{"compound": "YScSi2O7", "space_group": "C2, No. 5", "method": "HSE06", "remark": "doubtful: it includes the strain energy of another functional's geometry", "energy of mixing from Sc2Si2O7 and Y2Si2O7 in the C2/m structure [meV/atom]": 0.599}